r2SCAN+rVV10 gives LiPb2NpTe4 (P2/m) an E_hull of 44 meV per atom. r2SCAN+U gives Sr₃TiTaO₇ (Imm2, No. 44) an E_hull of 23 meV per atom. r²SCAN gives CsKBiF₆ (P-31c, No. 163) an E_hull of 76 meV per atom, a cohesive energy of the solid of 3.62 eV per atom, a density of 3.76 g/cm3 and a DFT+SOC formation energy of -2.547 eV per atom. r²SCAN predicts that Ce2VZnAs2O2 (P-4m2) has an E_hull of 29 meV per atom, an electronic DOS g(E_F) of 0.47 per eV per atom and a bare linear specific-heat coefficient γ_b of 8.80 mJ/(mol K²). r2SCAN+rVV10 gives AcHIBr (R3m, No. 160) an E_hull of 1 meV per atom. r²SCAN gives Nb₅MoMn₄ (P4/mmm, No. 123) an E_hull of 87 meV per atom. r²SCAN predicts that CoIn8 (P-62m) has an E_hull of 58 meV per atom. r2SCAN+rVV10 predicts that ordered BaIrGe₀.₅Si₀.₅ (P4mm, No. 99) has an E_hull of 5 meV per atom, an electronic DOS g(E_F) of 0.47 per eV per atom and a bare linear specific-heat coefficient γ_b of 3.36 mJ/(mol K²). r²SCAN gives V₄AlSn (Cmmm, No. 65) an E_hull of 38 meV per atom. r²SCAN gives ScAuAl (Pnma, No. 62) an E_hull of 6 meV per atom. r²SCAN gives Sm₃NS₃ (Pnma, No. 62) an E_hull of 0.0 meV per atom. r²SCAN gives Li3CrV2Se6 (C2/m) an E_hull of 23 meV per atom.